In3Ga2AsBi4 [Imm2]
functional: PET-MAD-S 1.6 (machine-learned potential)
remark: metallic, and in good metals electrons carry most of the heat; the lattice part leaves out scattering by electrons, so may be too high
softest optical mode frequency at q = 0 (negative if unstable): 30.70 cm⁻¹
average κL at 300 K: 6.029 W/(m·K)
average κL at 300 K (isotopically pure): 6.041 W/(m·K)

Th4N4I3Br [I4mm]
functional: HSE06
computed VBM–CBM gap: 3.87 eV

Sn₂HfS₂Se₄ [P3m1, No. 156]
functional: r2SCAN+rVV10
hole conductivity effective mass (directional harmonic mean): 0.293 m₀

AuCuLu₁₀ [I4/mmm, No. 139], +2.4% axial strain in the [001] direction
functional: SOGGA
D(E) averaged from about 0.4 eV below to about 0.4 eV above EF: 1.243 states/eV per atom
E(ε) − E(0): 2.447 meV/atom
uniaxial normal stress (compression negative): 1.518 GPa

Y2Pt2Ni [Immm]
functional: BEEF-vdW
volume per atom: 20.3 Å³ per atom

LuH₂Se₂Cl [P2₁/m, No. 11]
functional: HSE06
remark: doubtful: two programs disagree under PBEsol
β (conventional cell): 104.1 °

CuS [F-43m]
functional: r2SCAN
formation energy from the elements: -0.30 eV/atom
measured: CuS (P63/mmc): formation enthalpy = -53.095 kJ/mol, or -0.27515 eV/atom (298.15 K)

NbLiO₃ [P1̄, No. 2]
functional: PBE0-1/3
computed direct band gap: 6.796 eV
measured: NbLiO3 (R3c): smallest direct gap = 3.9 eV (single crystal, 298 K, direct transition)

Ir₃Cr [Pm3̄m, No. 221], biaxially strained by +0.75% in the (110) plane
functional: PBEsol
magnetic moment per atom: 0.30 μ_B/atom

AuHf₄C₂P [P6̄m2, No. 187]
functional: LDA
D(E) averaged from about 0.2 eV below to about 0.2 eV above EF: 0.403 states/eV per atom

HgMgLi₂F₆ [R3, No. 146], +1% axial strain in the [0001] direction
functional: MACE-MPA-0 (machine-learned potential)
volume per atom: 12.0 Å³ per atom

W4Se3S3Te2 [P1]
functional: r2SCAN+rVV10
hole conductivity effective mass (directional harmonic mean): 0.870 m₀

In₂Cu₂IrPdZr₂ [P4̄m2, No. 115]
functional: HSE12s
computed VBM–CBM gap: 0.00 eV

ZnHg₂Mg₂S₅ [I4̄m2, No. 119]
functional: PBE0
computed direct band gap: 2.765 eV

Ag₂MgSc₃ [P4/mmm, No. 123]
functional: HSE06
K0: 66 GPa

PbCaSeO₆ [P312, No. 149]
functional: LDA
elastic Debye temperature θD: 414.6 K